Calculated properties

tungstenite (WS2) (P6_3/mmc, no. 194), Sb incorporated on the W sublattice (Sb_W), chemical potentials referenced to the elemental phases by r2SCAN+rVV10 with HSE06 band edges (remark: not checked against measurements) => midgap formation energy 5.43 eV, favored charge state for the Fermi level at the gap center -1 e
gas-phase reaction Si(CH3)3(OCH3) + Si(OH)(CH3)(OSiH3)2 → Si(CH3)(OSiH3)2(OSi(CH3)3) + CH3OH, second reactant: a molecular model of a silanol beside a methyl; surface modeled: a low-k organosilicate by transition-state theory with Eckart tunneling on PW6B95-D3(BJ)//ωB97X-D3(BJ) (remark: not checked against measurements) => log10 of the high-pressure-limit rate constant (cm³ molecule⁻¹ s⁻¹) at 100 °C -30.5, log10 of the high-pressure-limit rate constant (cm³ molecule⁻¹ s⁻¹) at 200 °C -27.8, log10 of the high-pressure-limit rate constant (cm³ molecule⁻¹ s⁻¹) at 300 °C -26.0, log10 of the high-pressure-limit rate constant (cm³ molecule⁻¹ s⁻¹) at 400 °C -24.7
Al1 Ti1 (P4/mmm, no. 123), random distribution of aluminum vacancies, concentration 12% on the aluminum sublattice, 5.9 per 100 sites overall by GGA-PBEsol => volumetric mass density 3.84 g/cm3, (V − V_perfect)/V_perfect at equal number of lattice sites (uncertainty ≥ 0.5 pp) -1.9 %
iPrOH adsorbed on amorphous InGaZnO4 with 6.9 OH per nm², intact molecule, surface coverage 0.86 nm^-2 by r2SCAN+rVV10 (remark: not checked against measurements; one small patch, and a learned potential made the glass; the surface is metastable, as it has a lower form) => E_slab+ads − E_slab − E_ads,free -1.14 eV
As1 Ga1, P incorporated on the Ga sublattice (P_Ga), charge +1, spin 1/2, about C3v symmetry, nucleus: As with 4 Ga at 2.45 Å, 7.99 Å from the atom with the most spin, mean of 6 alike by r2SCAN on HSE06 geometries (remark: rough, as it's sensitive to the k-mesh; the isotropic part lacks core polarization; in a test radical the isotropic part was over 25% off the all-electron value) => A_iso(⁷⁵As) 21.0 MHz, ⁷⁵As dipolar hyperfine coupling A_dip (A∥ = A_iso + 2A_dip) 0.54 MHz
clean Si(001)-(2×1) under +1.5% biaxial strain, reaction Ge (second layer) + Si (top layer) → Ge (top layer) + Si (second layer) (direct exchange between the top two layers; the two bonded atoms swap places directly, with no adatom or vacancy to help), surface cell area 2.44 nm² by RPBE//r2SCAN+rVV10 (remark: not checked against measurements; a bare dimer is flat rather than buckled in some state; on this stretched face a flat dimer may be lower) => energy of the products relative to the reactants -0.37 eV
bare TiSi2(001) (C54 phase) vs OH-terminated amorphous HfO2 (6.7 groups/nm²), initial uptake of tetrakis(dimethylamido)hafnium after the inhibitor butylphosphonic acid (100 Pa; a full layer wherever it stays), precursor partial pressure 10 Pa by transition-state theory on r2SCAN+rVV10 (no better than guessing on published processes) (remark: this method missed its lab check on sticking probabilities; first steps on ideal surfaces, not a film's selectivity; one patch of a glass that a learned potential made; the slab has a lower form; this approach missed its lab check on selectivity; uptake on HfO2 is rough; uptake on TiSi2(001) is rough) => lg of the uptake rate on TiSi2(001) relative to that on HfO2, at 150 °C 1.2, lg of the uptake rate on TiSi2(001) relative to that on HfO2, at 250 °C 1.2, lg of the uptake rate on TiSi2(001) relative to that on HfO2, at 350 °C 1.1
the reaction Ir(acac)2* → Ir(acac)* + acac* on Si-terminated IrSi(011) (axes b < a < c), acac: acetylacetonate by r2SCAN+rVV10//rev-vdW-DF2 (remark: the same calculation in rev-vdW-DF2 missed its lab check) => E_a from the adsorbed reactant 0.65 eV
CHFCl → CFCl + H (gas phase) by B2GP-PLYP-D3(BJ)//ωB97X-D3(BJ) (remark: not checked against measurements) => bond dissociation energy at 0 K 3.28 eV
c-In2O3, La incorporated on the In sublattice (La_In), at the 24d position, 6 × O at ⟨d⟩ = 2.19 Å by DD-RSH-CAM => closest lanthanum–oxygen distance, charge state +2 2.30 Å, off-center displacement of La (charge state +2) 0.17 Å, closest lanthanum–oxygen distance, charge state +1 2.23 Å, off-center displacement of La (charge state +1) 0.08 Å, closest lanthanum–oxygen distance, charge state 0 2.29 Å, off-center displacement of La (charge state 0) 0.06 Å
(001)-oriented polar orthorhombic Hf0.5Zr0.5O2 (space group Pca2_1) between short-circuited (110)-oriented tungsten electrodes, 8 cation planes thick, ordered alloy, bcc W strained to fit the film, abrupt single-domain model, polarization counted from cubic fluorite, with 1 O removed for each outermost cation at its top interface, polarized away from the top interface by PBEsol on r2SCAN+rVV10 geometries (remark: not checked against measurements) => out-of-plane internal field E_int in the film (positive if parallel to the polarization) 2.1 MV/cm
amorphous In-Ga-Zn-O (In:Ga:Zn = 1:1:2), O atom (neighbours Zn at 2.01 Å (which has 4 O), Zn at 2.07 Å (4 O), In at 2.10 Å (4 O), In at 2.11 Å (5 O); 3.06 Å from the defect) at an O vacancy (charge +1; the missing O was bonded to 1 In and 3 Zn; nearest metals Zn at 1.9 Å, In at 1.9 Å, Zn at 2.3 Å, Zn at 2.5 Å and Zn at 3.5 Å) by r²SCAN (remark: not checked against measurements; a learned potential made the glass; this form is never the stable one in HSE06) => one-third of the trace of the ¹⁷O hyperfine tensor -51.4 MHz, principal value of A(¹⁷O) with the smallest magnitude -37.2 MHz, intermediate-magnitude ¹⁷O A-tensor principal component -37.4 MHz, ¹⁷O hyperfine coupling A_zz (largest-magnitude principal value) -79.5 MHz
amorphous In-Ga-Zn-O (In:Ga:Zn = 3:1:1), O atom (neighbours Ga at 1.95 Å (which has 5 O), Zn at 2.00 Å (4 O), In at 2.10 Å (5 O), In at 2.35 Å (6 O)), pristine, quenched model 2 by r2SCAN ΔSCF (remark: not checked against measurements; a learned potential made the glass) => O 1s binding energy relative to the average for oxygen in the defect-free film 0.42 eV
CHF3 on a β-Si3N4(0001) substrate with NH2 and NH areal densities of 6.0 and 6.0 nm⁻², respectively, intact molecule, surface coverage 0.67 nm^-2 by r2SCAN+rVV10 => net charge of the adsorbed species by Bader partitioning -0.04 e, vacuum-level change caused by the adsorbate 0.38 eV
the gas-phase protolysis HfI4 + HCl → HfClI3 + HI by transition-state theory with Eckart tunneling on CCSD(T)//ωB97X-D3(BJ) (remark: the same calculation in ωB97M-V missed its lab check on rates; its basis overbinds saddles with such heavy atoms, so the barrier is probably too low) => log10 of the high-pressure-limit rate constant (cm³ molecule⁻¹ s⁻¹) at 100 °C -16.8, log10 of the high-pressure-limit rate constant (cm³ molecule⁻¹ s⁻¹) at 200 °C -15.8, log10 of the high-pressure-limit rate constant (cm³ molecule⁻¹ s⁻¹) at 300 °C -15.2, log10 of the high-pressure-limit rate constant (cm³ molecule⁻¹ s⁻¹) at 400 °C -14.7
free-standing ZrO2 slab (parent phase: monoclinic P21/c, orientation: (-111), cation layers: 6), bare, doped with 2 N for O and 1 O vacancy per 44 Å² cell, dopants in the second cation layer by one-shot HSE06 on r2SCAN+rVV10 orbitals and geometries (remark: the same calculation in r2SCAN+rVV10 missed its lab check) => ΔE_seg referenced to the centre of the slab (negative favours segregation) -0.132 eV per N
B-doped wurtzite AlN with B on 6.25% of cation sites, cell and ions relaxed to zero stress, single Al45B3N48 SQS cell by r2SCAN+rVV10 (remark: this method missed its lab check) => piezoelectric coupling coefficient k_t^2 5.8 %
loss of one Cl atom from adsorbed SiCl3I to the Ni/Si-terminated NiSi(111) surface, leaving SiCl2I* and Cl* by RPBE//rev-vdW-DF2 (remark: the reactant is unbound in this method, so this means little) => E_a from the adsorbed reactant 0.94 eV
the reaction CCHCHCHC(C)O* → CCHCHCC(C)O* + H* on Ir(211) by harmonic transition-state theory on optB88-vdW//rev-vdW-DF2 (remark: the same calculation in rev-vdW-DF2 missed its lab check on barriers) => 200 °C forward rate constant, log10(k/s⁻¹) 5.2, 300 °C forward rate constant, log10(k/s⁻¹) 6.6, 400 °C forward rate constant, log10(k/s⁻¹) 7.6, log10 of the backward rate constant in site⁻¹ s⁻¹ at 300 °C and unit coverages 4.7
amorphous In-Ga-Zn oxide (In:Ga:Zn = 2:2:1), In atom (bonded to 5 O; 3.23 Å from the defect) at interstitial H (charge -1; as a hydroxyl; nearest metals In at 2.6 Å, In at 2.6 Å, In at 2.8 Å, Zn at 3.1 Å and In at 3.2 Å) by LAK on r2SCAN geometries (remark: such values missed their lab check, which had only other elements; a learned potential made the glass; metals trap two of the electrons, and in HSE06 such forms are almost never as stable as charge +1; includes a lasting rearrangement of the glass) => indium-115 quadrupolar coupling C_Q -208 MHz
quartz (SiO2) (P3_221, no. 154), Zn incorporated on the Si sublattice (Zn_Si), charge state -2 by r²SCAN (remark: such values missed their lab check; the frozen core may make Si's shifts 10 to 20% too large) => mean initial-state Si 2p binding energy shift of 4 atoms at 3.1 Å from the defect centre, relative to the pristine crystal -2.52 eV
adsorbate-free Si(001)-(2x1), band of the Ge-H stretch of GeH bonded to three Si (one mode per cell) at the reacting site after the step PH3(g) → PH2* + H* (at the two atoms of one dimer (bare Si and bare Ge)), 2.4 nm² supercell by r2SCAN+rVV10 (remark: the product may have lower forms) => mean internuclear distance r of the bonds taking part in the stretch 1.537 Å, interatomic force constant along the bond axis, from the Cartesian Hessian 15.3 eV/Å²
gas-phase dissociative ionization e⁻ + SbEtCl2 → SbCl2⁺ + C2H5 + 2 e⁻ by PBE0-D3(BJ)//ωB97X-D3(BJ) (remark: not checked against measurements) => thermochemical reaction threshold ΔE(0 K) 10.66 eV
gaseous WOCl4(NHMe2), name: tetrachloro(dimethylamine)oxotungsten by ωB97M-V//ωB97X-D3(BJ) => W 5d AO contribution to the excess-electron MO (optimized anion) 68 %, Cl 3p AO contribution to the excess-electron MO (optimized anion) 28 %, rms radius of the added electron's orbital at the anion equilibrium geometry 1.7 Å